At the PBEsol (partly with r²SCAN force constants) + T-matrix and Boltzmann transport level, a substitutional Ta impurity in silicon-I (charge +1, Ta relaxed off the site, no free-carrier scattering) (remark: the same calculation in r2SCAN missed its lab check on dopants that give free carriers; from a small supercell, whose images affect the defect strongly) shows a threshold defect concentration (lowering the lattice thermal conductivity at 300 K by 10%) of 1.3e+18 cm⁻³ and a threshold defect concentration (lowering the lattice thermal conductivity at 300 K by 50%) of 2.9e+19 cm⁻³. At the PBEsol (partly with r²SCAN force constants) + T-matrix and Boltzmann transport level, a Bi atom occupying a Si lattice site in 3C-silicon carbide (space group F4̄3m, no. 216) (charge +1, no free-carrier scattering) (remark: the same calculation in r2SCAN missed its lab check on dopants that give free carriers; the defect's scattering is probably a little low; from a small supercell, whose images affect the defect strongly) shows a threshold defect concentration (lowering the lattice thermal conductivity at 300 K by 10%) of 1.4e+18 cm⁻³ and a threshold defect concentration (lowering the lattice thermal conductivity at 300 K by 50%) of 3.7e+19 cm⁻³. According to HSE06 (partly with r²SCAN force constants) + T-matrix and Boltzmann transport, gallium vacancies in ZB gallium arsenide (charge -3, no free-carrier scattering) (remark: the same calculation in r2SCAN missed its lab check on dopants that give free carriers; the defect's scattering is probably a little low; the change in the bonds probably reaches beyond the atoms calculated; from a small supercell, whose images affect the defect strongly; a lower structure may have been missed; this charge state may not be the stable one) has a threshold defect concentration (lowering the lattice thermal conductivity at 300 K by 10%) of 4.7e+18 cm⁻³ and a threshold defect concentration (lowering the lattice thermal conductivity at 300 K by 50%) of 6.4e+19 cm⁻³.